Computed values

With r2SCAN+rVV10, we obtain for the etch step (*O)3SiCl + HF(g) → (*O)3SiF + HCl(g) (HF replacing Cl) on SiO<sub>2</sub>(101) (α-cristobalite, 4.9 Cl/nm²) (1.63 nm² slab model) a zero-point correction to the activation barrier (from the adsorbed state) of -0.06 eV, a zero-point correction to the transition-state energy (relative to the separated reactants) of -0.01 eV, a zero-point correction to the adsorption energy before reaction of 0.05 eV and a zero-point correction to the reaction energy (from the separated reactants to the separated products) of -0.03 eV.